Calculated properties

With r²SCAN, we obtain for Ca2AgIn (P4/mmm) a lowest ω_opt(Γ) (< 0 if imaginary) of 68.98 cm^-1.

With PET-OMat-S (machine-learned potential), we obtain for ZnGa2Se4 (P-42m) a lowest ω_opt(Γ) (< 0 if imaginary) of 71.07 cm^-1.